Computed values

Compound	Symmetry	Case	Method	Remark	Result
Co4Pt	P21/m	(102) surface	r2SCAN+rVV10	-	surface energy σ 2.50 J/m2
monoclinic BiAl(BO₃)₂(10-1) slab	C2	-	r2SCAN+rVV10	-	surface energy σ 1.14 J/m2
hexagonal SrAlSi	P-6m2	-	r2SCAN+rVV10	-	magnetic moment per atom 0.00 μ_B/atom
BaZnGeSe4	Ama2	-	r2SCAN	-	bulk modulus B0 33 GPa
hexagonal Ti₅Si₃	-	point defect Hᵢ	r2SCAN	-	Eb of one added H atom 0.62 eV; V(host + one H atom) − V(host) -0.3 Å3; change in total magnetic moment of the cell on adding one H atom 0.00 μ_B
trigonal MgGa₃₆N₃₆	P3m1	non-spin-polarized	r2SCAN	-	volume per atom 11.5 Å^3/atom
CaThMn4Ge4	Cmmm	-	r2SCAN	-	site magnetic moment (max.) 3.61 μ_B; spontaneous magnetization 0.00 T; magnitude of the spin polarisation of the Fermi-level density of states 0.00 %; energy of the lowest non-ferromagnetic order relative to the ferromagnetic state -109 meV per magnetic atom
tetragonal HoCr₂Ge₂C	P4/mmm	-	r2SCAN	4f moments left out	magnetic moment per atom 0.00 μ_B/atom